B4C (boron carbide) [Cm] was studied in HSE, where its calculated minimum direct energy gap equals 4.13 eV. Measurements on B4C (R-3m) find a band gap of 2.09 eV (optical measurements).
Within r2SCAN+rVV10, 4H SiC(0001)A on P-3m1 HfS2(0001) is found to have a work per unit area to separate the interface into two free surfaces of 1.17 J m⁻², a minimum atom–atom distance between film and substrate of 1.73 Å and an interface dipole of -0.406 eV.
Within r2SCAN+rVV10 with HSE06 band edges, cubic Si(110) on a tetragonal SrCu2O2(100) substrate is found to have an Ev(film) - Ev(substrate) of 1.02 eV and an Ec(film) - Ec(substrate) of -0.958 eV.
The (0001) surface of Lu2AgGa3 [P3m1] was studied in r²SCAN, where its surface energy γ equals 1.35 J m⁻².
Within r2SCAN+rVV10, a film of hexagonal Yb3Si5(10-10) on trigonal InSiTe3(0001) (remark: this method failed a lab check: work of separation) is found to have a work per unit area to separate the interface into two free surfaces of 0.753 J m⁻².
Fm-3m ScS(100) on Pm-3n Nb3Ge(100) was studied in r2SCAN+rVV10, where its work per unit area to separate the interface into two free surfaces equals 2.12 J m⁻², its minimum atom–atom distance between film and substrate equals 2.44 Å and its Φ(film) − Φ(substrate) equals -0.869 eV.
Within r2SCAN+rVV10 with HSE06 band edges, cubic KBr(100) on a rhombohedral GeTe(11-20) substrate is found to have an Ev(film) - Ev(substrate) of -2.30 eV and an Ec(film) - Ec(substrate) of 2.51 eV.
Sr2Cd2SbAsF2 [R3m] was studied in r2SCAN+rVV10, where its magnetic moment equals 0.00 Bohr magnetons per atom.
Within r2SCAN+rVV10 with HSE06 band edges, Fm-3m CaSe(100) on P4/nmm LaOBr(001) is found to have an Ev(film) - Ev(substrate) of 2.32 eV and an Ec(film) - Ec(substrate) of 0.142 eV.
Within r2SCAN+rVV10 with HSE06 band edges, rhombohedral CaPdF6(11-20) on a cubic PbS(100) substrate is found to have an Ev(film) - Ev(substrate) of -4.05 eV and an Ec(film) - Ec(substrate) of -0.0553 eV.
Within r2SCAN with HSE06 band edges, Si(001) covered by Ni2Si is found to have a ΦBn of 0.563 eV and a ΦBp of 0.556 eV. Experiment gives Ni2Si on Si a Schottky barrier for electrons of 0.66 eV (n-type Si, polycrystalline silicide, same on (111) and (100)).
Within the Wannier-Mott model (on r2SCAN's masses and permittivity), InGaTeO6 [P42nm] (remark: by the Wannier-Mott model) is found to have a calculated excitonic binding energy entering the optical bandgap of 0.17 eV.
trigonal SiO2(10-10) on a monoclinic TaON(100) substrate was studied in r2SCAN+rVV10 with HSE06 band edges, where its Ev(film) - Ev(substrate) equals -2.04 eV and its Ec(film) - Ec(substrate) equals 2.75 eV.
Within r²SCAN, La3Ta2N6 [I4/mmm] is found to have a mass per unit volume of 8.57 g cm⁻³, an energy relative to the most stable decomposition products of -150 meV atom⁻¹, a crystal binding energy relative to isolated atoms of 6.77 eV per atom and an electronic density of states at the Fermi level N(EF) of 0.16 per eV per atom.
the Ga0.1875In0.8125As/In0.5625Ga0.4375As0.8125Sb0.1875 interface on In0.75Al0.25As(001) was studied in HSE06 + spin-orbit coupling, where its Ec(second layer) - Ec(first layer) equals 0.0822 eV, its Ev(first layer) - Ev(second layer) equals -0.168 eV, its calculated band gap of the first layer equals 0.406 eV and its calculated band gap of the second layer equals 0.320 eV.
Within r2SCAN+rVV10 with HSE06 band edges, cubic ZnS(110) on a tetragonal AgGaTe2(101) substrate is found to have an Ev(film) - Ev(substrate) of -1.64 eV and an Ec(film) - Ec(substrate) of 0.706 eV.
Within r2SCAN+rVV10, a film of hexagonal MoC(11-20) on hexagonal BN(0001) is found to have a minimum atom–atom distance between film and substrate of 1.74 Å and an interface dipole of 0.519 eV.
Within r2SCAN+rVV10 with HSE06 band edges, cubic CaF2(111) on a trigonal Pr2O3(0001) substrate (remark: 4f levels left out) is found to have an Ev(film) - Ev(substrate) of -2.58 eV and an Ec(film) - Ec(substrate) of 1.72 eV.
Within r²SCAN, LaRuSiF [P4/nmm] is found to have a magnetic moment of 0.00 Bohr magnetons per atom.
F-43m GaAs(110) on Im-3 IrP3(110) was studied in r2SCAN+rVV10, where its work per unit area to separate the interface into two free surfaces equals 1.70 J m⁻², its minimum atom–atom distance between film and substrate equals 2.25 Å and its interface dipole equals 0.202 eV.
Within r²SCAN, BaMg on amorphous HfSiO4 (remark: a learned potential made the glass) is found to have a vacuum work function of the electrode cleaved from the insulator of 2.35 eV.
Within r2SCAN+rVV10, a film of cubic La2Hf2O7(110) on cubic La2Zr2O7(110) is found to have a work per unit area to separate the interface into two free surfaces of 2.84 J m⁻², a minimum atom–atom distance between film and substrate of 2.08 Å and an interface dipole of 0.146 eV.
Within r²SCAN, TiTa2GeCN [P63mc] is found to have a ΔHf of -0.88 eV per atom.
Within a dielectric-dependent hybrid + spin-orbit coupling, the YLuO3/KTaO3 interface on YLuO3(001) is found to have an Ev(first layer) - Ev(second layer) of 0.250 eV, a calculated band gap of the first layer of 6.36 eV and a calculated band gap of the second layer of 3.61 eV.
Within r2SCAN+rVV10 with HSE06 band edges, InSe(0001) (P63/mmc) on a tetragonal TlInSe2(100) substrate is found to have an Ev(film) - Ev(substrate) of 0.0240 eV and an Ec(film) - Ec(substrate) of 0.197 eV.
a film of cubic RbF(100) on orthorhombic Bi2GeO5(100) was studied in r2SCAN+rVV10, where its work per unit area to separate the interface into two free surfaces equals 0.654 J m⁻², its minimum atom–atom distance between film and substrate equals 2.35 Å and its interface dipole equals -2.83 eV.
a film of cubic ScSe(100) on cubic K2Se(111) was studied in r2SCAN+rVV10, where its minimum atom–atom distance between film and substrate equals 2.81 Å and its interface dipole equals 1.78 eV.
a film of hexagonal Ti(0001) on rhombohedral Ca2AsI(0001) was studied in r2SCAN+rVV10 (remark: this method failed a lab check: work of separation), where its work per unit area to separate the interface into two free surfaces equals 0.934 J m⁻².
Within a dielectric-dependent hybrid + spin-orbit coupling, the La0.5Y0.5Sc0.75Lu0.25O3/LaScO3 interface on LaScO3(001) (remark: this method failed a lab check: barrier for electrons) is found to have an Ec(second layer) - Ec(first layer) of -0.192 eV.
a film of tetragonal TaO2(100) on orthorhombic AlGaN2(100) [wurtzite (11-20)] was studied in r2SCAN+rVV10, where its minimum atom–atom distance between film and substrate equals 1.75 Å and its interface dipole equals 1.52 eV.
Within HSE06 with r2SCAN's spin-orbit shift, ZrSeS on Mo0.5W0.5Se2 is found to have a calculated band gap of the bottom layer of 1.76 eV and a calculated band gap of the top layer of 1.38 eV.
Within r2SCAN+rVV10, W(110) in contact with V-terminated V2AlC(0001) (211 MAX type) is found to have a reversible work per unit area to separate the interface into two free surfaces of 5.87 J m⁻², a Wad (capped at 2γ_metal) of 5.87 J m⁻², an equilibrium contact angle of 59.9 ° and an equilibrium interfacial distance d0 of 2.26 Å.